Computed values

| compound | case | theory | remark | log10 of the first-order rate constant for molecular desorption in s⁻¹ at 150 °C | log10 of the first-order rate constant for molecular desorption in s⁻¹ at 250 °C | log10 of the first-order rate constant for molecular desorption in s⁻¹ at 350 °C |
|---|---|---|---|---|---|---|
| amorphous SiO2 with 4.1 OH/nm² | bis(tert-butylimido)bis(dimethylamido)molybdenum adsorbed on a full inhibitor layer of bis(dimethylamino)dimethylsilane (bound by SiMe2(NMe2)2 + H* → SiC4H12N* + C2H7N; 2.1 per nm²), 1.45 nm² surface unit cell | transition-state theory on optB88-vdW//r²SCAN+rVV10 | not checked against measurements; one patch of a glass that a learned potential made; the slab has a lower form; with estimated vibrations | 7.4 | 9.8 | 11.4 |
| bare Ru(0001) | tetrakis(tert-butoxo)hafnium adsorbed on a full inhibitor layer of butylphosphonic acid (bound by BuPO3H2 → PC4H10O3* + ½ H2; 5.7 per nm²), 1.57 nm² cell | transition-state theory on optB88-vdW//r²SCAN+rVV10 | not checked against measurements; the reference layer relaxed to a lower form; with estimated vibrations | 7.7 | 10.3 | 11.9 |